Calculated properties

[one-shot HSE06 on r²SCAN+rVV10 orbitals and geometries] freestanding anatase (I41/amd) TiO2 (101) slab with 6 cation layers, bare 2×1 supercell of 39 Å² with 1 Si substituting for Ti, dopants at mid-film (remark: not checked against measurements): solution energy (taking up α-cristobalite and giving off rutile TiO2) = 1.217 eV per Si
[PBEsol on r²SCAN+rVV10 geometries] a free-standing (100) film of 6 cation layers cut from β (C2/m) Ga2O3, indexed on a 12.2 × 3.0 × 5.8 Å cell, 2×1 cell, bare, doped with 1 Si for Ga and 1 N for O per 35 Å² cell, dopants in the second cation layer (remark: not checked against measurements): solution energy (taking up α-cristobalite and NH3 and giving off β-Ga2O3 and H2O) = 1.772 eV per Si, doping-induced shift of the dopant-side vacuum level relative to the far-side vacuum level = -0.63 eV
[r²SCAN on r²SCAN+rVV10 geometries] a free-standing (111) film of 6 cation layers cut from monoclinic (P21/c) HfO2, bare, doped with 1 Si for Hf per 49 Å² cell, dopants in the second cation layer (remark: not checked against measurements): solution energy with α-cristobalite consumed and monoclinic HfO2 released = 1.629 eV per Si, doping-induced shift of the dopant-side vacuum level relative to the far-side vacuum level = -0.03 eV
[r²SCAN+rVV10] vacuum-separated ZrO2 (001) slab containing 6 cation layers and constructed from the monoclinic structure (space group P21/c), bare 2×1 supercell of 54 Å² with 1 Si substituting for Zr, dopants at mid-film (remark: not checked against measurements; the doped film is only metastable): solution energy with α-cristobalite consumed and monoclinic ZrO2 released = 1.081 eV per Si, magnitude of the change in the vacuum-level step ΔE_vac due to doping = 0.01 eV
[r²SCAN on r²SCAN+rVV10 geometries] freestanding (101)-oriented tetragonal Hf0.5Zr0.5O2 (P42/nmc) thin film with a thickness of 6 cation layers, indexed on a 3.6 × 3.6 × 5.2 Å cell, Hf and Zr in alternate planes, with 2 H2O taken up on each face, doped with 1 Si for Hf per 45 Å² cell, dopants in the outermost cation layer at the face with the higher vacuum level before doping (remark: not checked against measurements): solution energy with α-cristobalite consumed and monoclinic HfO2 released = 0.453 eV per Si